DFT results

Co3Fe4Si (R-3m, rhombohedral)
functional: DFT-r2SCAN
maximum atomic magnetic moment μ_max: 2.96 μ_B
magnetisation μ0M: 1.97 T
absolute spin polarisation at the Fermi level: 7 %
energy advantage of parallel spin alignment over the best alternative arrangement: 183 meV per magnetic atom

AlPt4Fe3 (P4/mmm, tetragonal)
functional: DFT-r2SCAN
maximum atomic magnetic moment μ_max: 3.33 μ_B
magnetisation μ0M: 1.12 T
absolute spin polarisation at the Fermi level: 58 %
energy advantage of parallel spin alignment over the best alternative arrangement: 30 meV per magnetic atom

SnGdKO4 (P-42_1m, tetragonal)
functional: DFT-r2SCAN
remark: the magnetic order is undecided
maximum atomic magnetic moment μ_max: 6.83 μ_B
magnetisation μ0M: 0.00 T
energy advantage of parallel spin alignment over the best alternative arrangement: -1 meV per magnetic atom

Cu6GdLa17O36 (Cm, monoclinic)
functional: r²SCAN+U
remark: the magnetic order is undecided
maximum atomic magnetic moment μ_max: 6.83 μ_B
magnetisation μ0M: 0.09 T
energy advantage of parallel spin alignment over the best alternative arrangement: 0.0 meV per magnetic atom